Computed values

a C vacancy near the interface of SiO2 on 4H-SiC(11-20) (0.8 Å into the 4H-SiC from interface 2, at a site bonded to 1 O + 3 Si) was studied in r2SCAN meta-GGA (remark: one site in one model; not converged with the cell's size; a charge may be bound only by the small cell; an unsure charge correction; the same calculation in HSE06 missed its lab check), where its effective U for charge state -3 equals 2.49 eV.

Within r2SCAN meta-GGA, an O atom (bonded to 4 In; 3.33 Å from the defect) at interstitial H (charge +1; as a hydroxyl; nearest metals In at 2.4 Å, Ga at 2.7 Å, In at 2.7 Å, In at 2.8 Å and In at 2.9 Å) in amorphous In-Ga oxide (In:Ga = 3:1) (remark: not checked against measurements; a learned potential made the glass; without the cell's charged background, about 0.2 eV higher per unit of positive charge; with the core hole its sign may differ) is found to have an O 1s XPS binding energy shift (initial-state approximation) referenced to the mean of all O sites in the defect-free film of 0.00 eV and an O 1s BE shift (initial state only, same atom, defective minus pristine) of 0.13 eV.

the gas-phase silylation TiBr4 + SiHCl3 → Ti(SiCl3)Br3 + HBr was studied in PBE0-D3(BJ)//ωB97X-D3(BJ) (remark: not checked against measurements), where its activation enthalpy at 298 K relative to the separated reactants on the singlet surface equals 181.5 kJ mol⁻¹.

Within HSE06 ΔSCF on r²SCAN geometries, an O monovacancy next to a substitutional Al impurity at the Ti site in anatase TiO2 (charge +1, atom: Al with 5 O at 1.77 to 1.86 Å, part of the defect) (remark: such values missed their lab check, which had only other elements; HSE06 may give another structure) is found to have an Al 2p core-level shift with respect to Al_Ti in the -1 charge state of 0.09 eV.

CH2CHO(a) → CH2CO(a) + H(a) on the Mo(110) facet was studied in optB88-vdW//rev-vdW-DF2 (remark: the same calculation in rev-vdW-DF2 missed its lab check), where its activation barrier relative to the adsorbed reactant equals 0.59 eV.

Within scalar-relativistic Hartree-Fock, the isolated neutral Ta–Tl diatomic system (most stable electronic state found within the spin-unrestricted approach) (remark: unlike r2SCAN's) is found to have a Nα − Nβ at R = 0.6 Å of 4, a Nα − Nβ at R = 0.9 Å of 4, a Nα − Nβ at R = 1 Å of 4, a Nα − Nβ at R = 1.5 Å of 6, a Nα − Nβ at R = 1.6 Å of 6 and a Nα − Nβ at R = 1.8 Å of 6.

The reaction Si2H5* + H* → SiH2* + SiH4(g) (elimination from an adsorbed fragment; the group's SiH3 leaves with the other site's H, and its Si atom bonds to that site) at the two atoms of one dimer (Si-Si2H5 and Si-H) on otherwise H-passivated Si(001)-2×1 surface (lateral cell area of 2.36 nm²) was studied in rev-vdW-DF2//r²SCAN+rVV10 (remark: not checked against measurements), where its activation energy equals 2.49 eV and its reverse activation barrier measured from the adsorbed final state equals 1.42 eV.

Within PBE0-D3(BJ), gaseous GeMe(NMe2)3 is found to have a μ of 0.78 D, an E_HOMO of -5.66 eV, a calculated HOMO-LUMO separation of 5.39 eV, a ZPVE of 744.3 kJ mol⁻¹, a S⦵(298 K) of 540 J/(mol K) and an ω of the strongest IR band (harmonic) of 2952 1/cm.

Within PBE0-D3(BJ)//ωB97X-D3(BJ), the gas-phase dissociative ionization e⁻ + EtOH → CH2CH2OH⁺ (rearranged) + H + 2 e⁻ (parent molecule: ethanol) is found to have a minimum energy thermochemically required for the reaction at 0 K of 10.57 eV.

Within PBE0-D3(BJ)//ωB97X-D3(BJ), the gas-phase DEA reaction SOCl + e⁻ → SO + Cl⁻ (remark: not checked against measurements) is found to have a minimum energy thermochemically required for the reaction at 0 K of -1.09 eV.

Within r²SCAN-D4//ωB97X-D3(BJ), C4H2 → CHCC + CH (gas phase) (parent molecule: butadiyne) (remark: not checked against measurements) is found to have a BDE(0 K) of 8.78 eV.

Within HSE06-D3(BJ)//r²SCAN+rVV10, the reaction O-H* + Hf(NMe2)4 → O-Hf(NMe2)3* + HNMe2 (Hf(NMe2)4 = tetrakis(dimethylamido)hafnium) at a full inhibitor layer of butanethiol (bound by BuSH + OH* → C4H9S* + H2O; 3.0 per nm²) on hydroxylated monoclinic ZrO2(-111), with 4.5 bridging OH per nm² (1.33 nm² cell) (remark: not checked against measurements) is found to have an apparent activation energy relative to the separated reactants of 0.25 eV, a ΔE‡ (from the adsorbed state) of 1.36 eV, a TS energy on the inhibited surface relative to that on the uninhibited surface, each at its best site of 2.95 eV, a reaction energy before product desorption, relative to the separated reactants of -0.71 eV and a reaction energy from the separated reactants to the separated products of -0.78 eV.

Within ωB97M-V//ωB97X-D3(BJ), gaseous Ti(tBu)Cl3 (name: (tert-butyl)trichlorotitanium) (remark: the ion is at best metastable) is found to have a cation relaxation energy (E_relaxed − E_neutral geometry) of -0.70 eV.

Pca2₁ ZrO2 with 6.25% Ni on cation sites, compensated by vacancies on 3.12% of O sites (0 GPa, one Zr30Ni2O62 quasirandom supercell, spatially uniform +P to −P switching, cross-plane oxygen motion through Pbcm) was studied in DFT (PBEsol) (remark: the same calculation in r2SCAN+rVV10 missed its lab check; real films switch at far lower fields), where its theoretical intrinsic coercivity from the steepest slope of the polarization-reversal path, forward equals 23.6 MV/cm and its intrinsic switching field from the maximum slope of the energy path, backward equals 10.5 MV/cm.

The etch step (*O)2SiF2 + HF(g) + HF(g) → (*O)SiF3 + *OH + HF(g) (HF breaking the Si-O back bond, with a second HF as the proton's relay; once the site has reacted with 1 HF) on amorphous SiO2 with 1.4 free OH per nm² (at the Si that starts bonded to F at 1.58, F at 1.58, O at 1.59 and O at 1.60 Å, whose 1.60 Å bond breaks, 1.45 nm² cell) was studied in rev-vdW-DF2//r²SCAN+rVV10 (remark: not checked against measurements; a lower adsorbed state, with the proton already passed, may exist; one patch of a glass that a learned potential made; one site of one small amorphous model; the surface is metastable, as it has a lower form), where its pre-reaction coadsorption energy of the two molecules (negative values indicate binding) equals -0.87 eV.

Within r²SCAN+rVV10, wurtzite GaN with Zn on 2.08% of the cation sites and O on 2.08% of the anion sites (relaxed lattice parameters and positions (zero stress), one Ga47ZnN47O SQS, no configurational averaging) is found to have a density of 6.138 g/cm^3, an effective polar phonon wavenumber perpendicular to c of 551 1/cm and an effective polar phonon frequency (∥ c) of 528 1/cm.

Within r2SCAN meta-GGA, B at the Σ11 (113)[1-10] symmetric tilt grain boundary in fcc Rh (interstitial, 8.35 solute atoms per nm²) is found to have a minimum B-Rh distance of 2.09 angstrom, a net Bader charge of the B solute atom of 0.28 e and a GB expansion along the plane normal, referenced to the clean GB of 0.36 angstrom.

Within r²SCAN molecular dynamics, one impact of a neutral 15 eV He atom on clean W(100) (normal incidence, impact parameters 1.63 Å to top-layer W and 1.06 Å to W at depth 1.5 Å, slab at 0 K, depth measured from the topmost host atom, positive inward) (remark: one trajectory, not a mean) is found to have a distance from the impinging particle to its closest neighbor after 16.3 fs of simulation time of 1.31 angstrom, a distance from the impinging particle to its closest neighbor after 20 fs of simulation time of 1.55 angstrom, a distance from the impinging particle to its closest neighbor after 23.6 fs of simulation time of 1.18 angstrom, a distance from the impinging particle to its closest neighbor after 32.7 fs of simulation time of 1.38 angstrom, a distance from the impinging particle to its closest neighbor after 69 fs of simulation time of 1.63 angstrom and a distance from the impinging particle to its closest neighbor after 100.7 fs of simulation time of 1.52 angstrom.

Within DFT-LDA, Gd-substituted wurtzite AlN (8.33% cation-site substitution) (cell and ions relaxed to zero stress, one Al44Gd4N48 SQS cell, single ferroelectric domain) (remark: the same calculation in r2SCAN+rVV10 missed its lab check) is found to have a d33 of 8.1 pm/V, a d31 of -3.4 pm/V, a d15 of -3.8 pm/V and a thin-film piezoelectric coefficient d33,f along c, substrate-clamped of 5.51 pm/V.

Within r²SCAN+rVV10, Al dopant on the Zn sublattice at the (21-30)-plane 180° domain wall in wurtzite ZnO (IDB* wall with one kink per 2.5 unit cells, moving by kink propagation, q = +1, wall area per defect 89 Å²) (remark: not checked against measurements; uncorrected for its images' field, which can attract the wall) is found to have a binding energy of the defect to the domain wall, positive for attraction of 0.114 eV and a magnitude of the energy change of the defect from one domain to the other of 0.001 eV.

Within HSE06 on r²SCAN geometries, an O atom (bonded to 3 Ga; 3.81 Å from the defect) (the higher in coupling of 2 such) at interstitial H (charge +1; as a hydroxyl; nearest metals Ga at 2.3 Å, Ga at 2.4 Å, Ga at 2.5 Å, Ga at 2.7 Å and Ga at 3.1 Å) in amorphous form of Ga2O3 (remark: such values missed their lab check; a learned potential made the glass) is found to have a C_Q (e²qQ/h) of ¹⁷O of 5.89 MHz.

Within ωB97X-D3(BJ), gaseous IrH(SiH3)(acac)(CO)2 (acac: acetylacetonate) is found to have a μ of 3.62 D.

Within PBE0-D3(BJ), the gas-phase reaction SnCl3(acac) → SnCl2(acac) + Cl (acac: acetylacetonato) is found to have a reactant Sn-Cl distance to the leaving group of 2.334 angstrom, a Wiberg-Mayer bond order to the leaving group (total) of 0.77, a relaxed stretching force constant of the bond being broken of 208 N/m, an atoms-in-molecules (AIM) charge on the leaving ligand in the reactant of -0.57 e and a vertical bond dissociation energy, electronic energy only of 355 kJ mol⁻¹.

the gas-phase reaction BaMe2 → BaMe + Me was studied in a collision-limit estimate on ωB97M(2)//PBE0-D3(BJ) (remark: not checked against measurements), where its maximum possible log10 k∞ at 200 °C, k∞ in s⁻¹ equals -4.9, its maximum possible log10 k∞ at 300 °C, k∞ in s⁻¹ equals -1.2 and its maximum possible log10 k∞ at 400 °C, k∞ in s⁻¹ equals 1.4.